monoclinic Rb₂S₄Se (C2)
functional: r2SCAN+rVV10
net magnetic moment μ: 0.00 μB/atom

CsSbO2 (C2/c)
functional: r2SCAN+rVV10
bulk modulus K: 28 GPa

NaLiCaZrF8 (C2)
functional: HSE06
V/N: 12.4 Å3/atom

orthorhombic F₇GaTi (Imma)
functional: r2SCAN
bulk modulus K: 34 GPa

Cu2ZnSiSe2S2 (C2), (100) surface
functional: r2SCAN
VBM depth below vacuum: 4.86 eV

tetragonal LaPt (I4₁/amd)
functional: r2SCAN
V/N: 25.4 Å3/atom

orthorhombic CuNaSnTe₂ (Pnma)
functional: r2SCAN+rVV10
V/N: 28.9 Å3/atom

hexagonal K₂P₇Pd₉Zr₃ (P-6)
functional: r2SCAN+rVV10
bulk modulus K: 133 GPa